Computed values

1. K2MgGeS4 [I-42m]: DFT (PBEsol) average electron effective mass 0.66 m_e
2. Ag2ZrF6 [P-31m]: hybrid DFT (HSE06) average electron effective mass 0.65 m_e